DFT results

Compound	Case	Theory	Remark	O 1s XPS binding energy referred to the vacuum level of the surface before adsorption and calibrated to a single measured peak [eV]	O 1s binding energy shift relative to the substrate peak [eV]
α-cristobalite SiO2(101) with 4.9 Q³ silanols/nm²	surface O atom (bonded to Si, and to Al of the adsorbate; 0.3 Å below the adsorbate-free surface's top heavy atom) beside the adsorbed product of the step O-AlMe(OiPr)* + H → O-Al(OiPr)(CH2)* + H2 (earlier: AlMe2(OiPr) monomer binds at O-H and loses Me as CH4), adsorption density 0.61 nm⁻²	PBEsol ΔSCF on r2SCAN+rVV10 geometries	its lab check passed, but had no case like this; the product may have lower forms	536.81	-1.14